First-principles data

With WC, we obtain for YScNb$_{2}$O$_{8}$ [P2] a calculated bandgap of 3.66 eV.
With DFT-r2SCAN, we obtain for InGa$_{5}$N$_{4}$As$_{2}$ [P1] an average bond length from Ga to its 2 closest atoms of 1.991 Å.